Calculated properties

Ti3V2CN4 (R-3m) by MACE-MPA-0 (machine-learned potential) => elastic tensor component C44 154.7 GPa